Computed values

| compound | space group | case | theory | remark | total reaction energy per atom removed [eV] |
|---|---|---|---|---|---|
| α-AlF3(01-12) with one added AlF3 unit | - | reaction Al* + 3 F* + NMe3(g) → AlF3(NMe3)(g) at the added Al atom (originally bonded to 5 F), 1.92 nm² cell | ωB97M-V//r2SCAN+rVV10 | not checked against measurements | 1.26 |
| amorphous HfO2 (6.7 F nm⁻²) | - | reaction Hf* + 4 F* + 4 SiBr4(g) → Hf vacancy + HfBr4(g) + 4 SiFBr3(g) at a top Hf atom (originally bonded to 5 F and 1 O), A = 1.19 nm² per surface cell | RPBE//r2SCAN+rVV10 | r2SCAN+rVV10 missed its lab check on which materials etch; one patch of a glass that a learned potential made; the surface is metastable, as it has a lower form | 0.62 |
| (10-14) surface of NiCl2 | - | reaction Ni* + 2 Cl* + 2 CH4(g) → Ni vacancy + Ni(CH3)2(g) + 2 HCl(g) at a top Ni atom (originally bonded to 5 Cl), A = 1.44 nm² per surface cell | ωB97M-V//r2SCAN+rVV10 | r2SCAN+rVV10 missed its lab check on which materials etch; another spin state is close in energy | 7.27 |
| bulk solid HfF4 | C2/c | etch reaction HfF4(s) + 2 PEt3(g) → HfF4(PEt3)2(g) | rev-vdW-DF2//r2SCAN+rVV10 | only r2SCAN+rVV10 has a lab check's verdict | 0.32 |